Simulation summary

When Ta2CN [R-3m] (compare: mixture) is calculated with RPBE against the same mixture, the energy in RPBE above the mixture of its competing phases is 109 meV per atom.

When layered Li2MnO3 [C2/m] (double counting: following, kelvin: 600) is calculated with PBEsol+DMFT at 600 K, the magnetic ions' share of the states at the poorer edge of the gap by DMFT, taken as 0 if there is no gap or a wide band sets it is 62 % and the mean lasting moment of the Mn atoms by DMFT is 2.9 μB.

We ran r²SCAN on MgC2O4 [P21/c] and found that its electronic permittivity by r2SCAN is 2.73.

We ran r²SCAN on YbAuAs [No. 189] and found that its net magnetic moment is 0.00 μB/atom.